Q: What does r2SCAN meta-GGA give for P replacing Si at the coincidence-site interface joining the (001) face of B20 CoSi to the Ta-terminated (0001) face of WC-structured TaN (solute in place of Si, 1.2 Å away from the interface plane, areal density one solute per 1.54 nm², 8:21 cell matching, rotation angle 0°, TaN in-plane strains of -0.5% and -1.5%) (remark: not checked against measurements; an idealized interface, with no sites tried inside the TaN; r2SCAN probably overstates its magnetism; the host has moments that may be an artifact; the interface was relaxed in a higher electronic state)?
A: The bulk-to-segregation-site energy difference for the solute, substitutional in bulk CoSi as reference (negative = exothermic segregation) is -0.56 eV.

Task: estimate the DD-PBE0 on HSE06 geometries result for a defect pair of a missing O atom and Zr on the La site in hexagonal La₂O₃ (charge +2, spin 1/2, on the O site with 4 La at a mean 2.39 Å, about C3v symmetry, nucleus: La with 7 O at 2.37 to 2.72 Å, 3.92 Å from the atom with the most spin, mean of 3 alike).
Answer: local spin population from Voronoi analysis 0.001 electrons

Task: estimate the r²SCAN+rVV10 result for zinc-blende-type AlN alloyed with Sr and Sn at cation fractions of 12.5% and 12.5%, respectively (no applied stress, one SQS realization with cell contents Al₃₆Sr₆Sn₆N₄₈) (remark: not checked against measurements).
Answer: unit-cell edge length a 4.574 angstrom

Q: What does DD-PBE0 on HSE06 geometries give for Ru on Ti's site in tetragonal SrTiO3 [I4/mcm] (charge +1, spin 3/2, about C1 symmetry, nucleus: O with 1 Ru at 1.95 Å, 1 Ti at 1.98 Å and 2 Sr at 2.68 to 2.69 Å, 1.95 Å from the atom with the most spin) (remark: some of the distortion may be the host's own)?
A: The a_iso(¹⁷O) is -1.53 MHz, the anisotropic ¹⁷O hyperfine coupling constant b (A∥ = a + 2b) is 3.34 MHz, the ¹⁷O NQCC is -4.00 MHz and the local spin population from Voronoi analysis is 0.117 electrons.

Q: What does RPBE//rev-vdW-DF2 give for the reaction CH3CH2I* → CH2CH2I* + H* on Ir(111) precovered with 1.9 (MeCp) per nm² (1.61 nm² cell) (remark: the clean surface's cell may differ in width; further bonds break past the saddle)?
A: The change in transition-state energy from the clean surface, with both energies relative to the gas is 0.71 eV.

Q: What does PBEsol on HSE06 geometries give for a defect pair of Cu at an interstitial site and Ca on the Hf site in monoclinic HfO₂ [P2₁/c, #14] (charge 0, spin 1/2, about C1 symmetry, nucleus: O with 1 Cu at 1.93 Å and 3 Hf at 2.14 to 2.21 Å, 1.93 Å from the atom with the most spin)?
A: The a_iso(¹⁷O) is -26.7 MHz, the anisotropic ¹⁷O hyperfine coupling constant b (A∥ = a + 2b) is -17.9 MHz, the ¹⁷O NQCC is -3.34 MHz and the local spin population from Voronoi analysis is 0.106 electrons.

Q: What does r2SCAN meta-GGA give for an O atom (bonded to 4 Zn; 3.18 Å from the defect) at an O vacancy (charge 0; the missing O was bonded to 4 Zn; nearest metals Zn at 1.6 Å, Zn at 1.7 Å, Zn at 1.8 Å, Zn at 2.0 Å and Zn at 3.4 Å) in amorphous In-Zn oxide (In:Zn = 1:5) (remark: such values missed their lab check; a learned potential made the glass)?
A: The electric quadrupole coupling constant C_Q of the O-17 nucleus is -1.79 MHz and the η_Q is 0.85.

Task: estimate the ωB97M-V/SMD//B3LYP-D4 result for the third intermediate in the aqueous cleavage of the Ta-O bond of TaO(OH)2-OTaO(OH)2 (a cluster model of Ta2O5) by H2O2 (keeping its O-O bond) (3 further explicit waters, etchant at 1 mol/L, a path on which the metal first binds the new group; at this point: with the bond whole and a new group other than water on the metal).
Answer: WBI(Ta–O_leaving) 0.51